Calculated properties

CuAlAsI [R3m] by r2SCAN+D3(BJ) -> theoretical VBM–CBM gap 0.00 eV
trigonal GeBi3InTe7 [P3m1] by r²SCAN -> theoretical VBM–CBM gap 0.34 eV